Within r2SCAN, ScPd7 [Cmmm] is found to have an energy cost of the most favourable interchange of two atoms of different species of 0.12 eV.

Cu5Si [C2/m] was studied in r2SCAN, where its bulk modulus equals 164 GPa.

Within DD-r2SCANH with spin-orbit coupling, CuGa$_3$P$_2$Se$_2$ [P-4m2] is found to have a calculated band-gap energy of 1.5 eV.

KLi2P [Pmmn] was studied in r2SCAN, where its volume equals 22 Å³/atom.